DFT results

[DFT-r2SCAN] HgZn3SeTe3 (Pmm2), +2.25% shear strain between [100] and [010]: lowest zone-centre optic mode frequency (negative when imaginary) = 27.16 cm⁻¹
[DFT-r2SCAN] Mn3Pb (Fm-3m, cubic), in the Mn3Ge lattice: lowest zone-centre optic mode frequency (negative when imaginary) = 213.5 cm⁻¹
[DFT-r2SCAN] RhPt (Pmmn, orthorhombic): electron-phonon interaction constant lambda = 0.517, electronic mean free path at T = 300 K = 4.824 nm
[optB88-vdW] Sr2AgAl (C2, monoclinic): DOS near E_F (about ±0.4 eV) = 0.805 states/eV per atom
[DFT-PBEsol] Ca2Co3Au (R-3m): ΔE_f = -0.1 eV atom⁻¹
[HSE06+D3] Zr2PtS6 (P-3m1, trigonal), uniaxial strain ε = +3% along [1-100]: lowest zone-centre optic mode frequency (negative when imaginary) = 21.09 cm⁻¹
[HSE06+BSE] Sr2PbO4 (Cmce), on the lattice of Sr2SnO4: binding energy E_b of the lowest-energy direct exciton = 0.520 eV
[PET-OMat-S (machine-learned potential)] RbBiSTe (R3m, rhombohedral): volume per atom = 34 Å³/atom
[PET-MAD-S 1.6 (machine-learned potential)] Hg8S5Te3 (P3m1, trigonal): lowest zone-centre optic mode frequency (negative when imaginary) = 12.25 cm⁻¹
[PET-OMAD-S (machine-learned potential)] HfRhPtAu (Pmmm, orthorhombic) (remark: without LO-TO splitting): highest-frequency Γ mode without LO–TO splitting = 187 cm⁻¹
[DFT-PBEsol] NiAs-type SnCu (P63/mmc, hexagonal), (0001) biaxial strain, ε = +2%: DOS near E_F (about ±0.2 eV) = 0.332 states/eV per atom, mean Fermi speed = 11.71 10⁵ m/s, mean in-plane stress σ_∥ (positive = tensile) = 3.359 GPa
[MACE-MPA-0+D3(BJ) (machine-learned potential)] Sc2SiGeSe6 (R3) (remark: without LO-TO splitting): highest-frequency Γ mode without LO–TO splitting = 449 cm⁻¹
[rVV10] Rh3NiGa2 (P-3m1, trigonal), +2.25% [0001]/[11-20] shear strain: calculated band gap = 0.0 eV
[PBEsol+DMFT] YNi2B2C (I4/mmm), -2.4% biaxial strain in the (100) plane: max. long-lived d moment (PM state) = 0.036 μB, maximum short-time (τ = 0) d-shell moment = 1.036 μB, mass enhancement factor = 1.155
[PET-MAD-S 1.6 (machine-learned potential)] TiRuAl2 (F-43m, cubic) (remark: without LO-TO splitting): highest-frequency Γ mode without LO–TO splitting = 368 cm⁻¹
[DFT (LDA)] TiRh2Al3 (Pm, monoclinic): calculated band gap = 0.0 eV